Computed values

Within PBEsol, a Zr-for-Sc substitution in LaScZn4 (space group F-43m, no. 216) (1 in 4) is found to have a density of electronic states g(E) within roughly 0.4 eV on either side of the Fermi level of 0.724 states/eV per atom.
A neutral Rh vacancy (site 1 of 3) in La2Rh4CuSn3 (space group P-4m2, no. 115) (30-atom cell) was studied in r²SCAN+SOC, where its density of electronic states g(E) within roughly 0.4 eV on either side of the Fermi level equals 0.592 states/eV per atom.
IrIn2O6 (space group Pnnm, no. 58) was studied in optB88-vdW, where its density of electronic states g(E) within roughly 0.4 eV on either side of the Fermi level equals 0.545 states/eV per atom.
A Si-for-In substitution in V4InAlC2 (space group P-6m2, no. 187) (1 in 4) was studied in PBEsol, where its density of electronic states g(E) within roughly 0.4 eV on either side of the Fermi level equals 0.593 states/eV per atom.
A neutral Hf vacancy (next to 6 Hf, 3 Nb and 3 Ti) in Hf2Ti3Nb3C4 (space group P3m1, no. 156) (48-atom cell) was studied in PBEsol, where its density of electronic states g(E) within roughly 0.4 eV on either side of the Fermi level equals 0.637 states/eV per atom.
Within rev-vdW-DF2, Mg2TaPd9 (space group P4/mmm, no. 123) is found to have a density of electronic states g(E) within roughly 0.4 eV on either side of the Fermi level of 0.703 states/eV per atom.
Within r2SCAN, ZrPd6In (space group P4/mmm, no. 123) (remark: doubtful: the average over energy may be far from the value at the Fermi level itself, and can even change the other way) is found to have a density of electronic states g(E) within roughly 0.4 eV on either side of the Fermi level of 0.388 states/eV per atom.
Within WC, Ta4Mo5 (space group Fmmm) is found to have a density of electronic states g(E) within roughly 0.4 eV on either side of the Fermi level of 0.625 states/eV per atom.
An As-for-S substitution (next to 3 W) in W3VS6Se2 (space group Imm2, no. 44) (1 in 12) was studied in HSE06+D3(BJ), where its density of electronic states g(E) within roughly 0.4 eV on either side of the Fermi level equals 0.314 states/eV per atom.
Within SOGGA, a Nb-for-Ge substitution in copper germanium telluride (space group Cm, no. 8) (1 in 5) is found to have a density of electronic states g(E) within roughly 0.4 eV on either side of the Fermi level of 0.304 states/eV per atom.
Pt9AuCu2 (space group P4/mmm, no. 123) was studied in r²SCAN+SOC, where its density of electronic states g(E) within roughly 0.4 eV on either side of the Fermi level equals 0.857 states/eV per atom.
Neutral Au on the Ag site (11-fold site) in Au4Ag7 (space group P-6m2, no. 187) (33-atom cell) was studied in HSE06, where its density of electronic states g(E) within roughly 0.4 eV on either side of the Fermi level equals 0.236 states/eV per atom.
C15 CaRh2 was studied in r2SCAN, where its density of electronic states g(E) within roughly 0.4 eV on either side of the Fermi level equals 0.987 states/eV per atom.
Within PBEsol, Zr2AgSe4 (space group I4_1/amd, no. 141) is found to have a density of electronic states g(E) within roughly 0.4 eV on either side of the Fermi level of 0.430 states/eV per atom.
Within vdW-DF, Ta2GaC MAX phase is found to have a density of electronic states g(E) within roughly 0.4 eV on either side of the Fermi level of 0.363 states/eV per atom.
An Ir-for-Pt substitution in Mg2Sc3Pt3 (space group P6_3/mcm, no. 193) (1 in 12) was studied in LDA, where its density of electronic states g(E) within roughly 0.4 eV on either side of the Fermi level equals 0.690 states/eV per atom.
Within r2SCAN, a neutral Au vacancy (site 3 of 3) in Sr2Au4AgZn3 (space group P-4m2, no. 115) (30-atom cell) is found to have a density of electronic states g(E) within roughly 0.4 eV on either side of the Fermi level of 0.382 states/eV per atom.
Sn substituting for Sb (site 3 of 3) in GaBPSb (space group Cm) (1 in 6) was studied in HISS, where its density of electronic states g(E) within roughly 0.4 eV on either side of the Fermi level equals 0.066 states/eV per atom.
Within HSE06, HfCoSi (space group Pnma) is found to have a density of electronic states g(E) within roughly 0.4 eV on either side of the Fermi level of 0.493 states/eV per atom.
Within r2SCAN, TiIr2Al (space group I4/mmm, no. 139) is found to have a density of electronic states g(E) within roughly 0.4 eV on either side of the Fermi level of 0.246 states/eV per atom.
Within r2SCAN, chromium monocarbide (space group Cmcm, no. 63) is found to have a density of electronic states g(E) within roughly 0.4 eV on either side of the Fermi level of 0.547 states/eV per atom.
Within LDA, a neutral C vacancy (site 3 of 3) in Ge7Si2C3 (space group Cm, no. 8) (36-atom cell) is found to have a density of electronic states g(E) within roughly 0.4 eV on either side of the Fermi level of 0.135 states/eV per atom.
Within LDA, Ta11CdSe24 (space group P31m, no. 157) is found to have a density of electronic states g(E) within roughly 0.4 eV on either side of the Fermi level of 0.649 states/eV per atom.
Within r2SCAN, a neutral Zn vacancy (site 2 of 2) in NiCu7Zn4 (space group P-1, no. 2) (24-atom cell) is found to have a density of electronic states g(E) within roughly 0.4 eV on either side of the Fermi level of 0.342 states/eV per atom.